DFT results

We ran ωB97X-D3(BJ) on the gas-phase reaction Si(CH3)2(N(CH3)2)2 + cyclo[CH2SiH2CH2SiH2] → Si(CH3)2(N(CH3)2)(CH2SiH2CH2SiH2N(CH3)2) (second reactant: a molecular model of a carbosilane ring of two Si; surface modeled: a low-k organosilicate) and found that its entropy of reaction at 298 K and 1 bar is -167.8 J/(mol K) and its change in zero-point energy on reaction is 7.9 kJ/mol.

We ran ωB97X-D3(BJ) on the gas-phase abstraction pathway from AlF₃ + H to AlF₂ + HF and found that its entropy of reaction at 298 K and 1 bar is 46.9 J/(mol K) and its change in zero-point energy on reaction is 15.4 kJ/mol.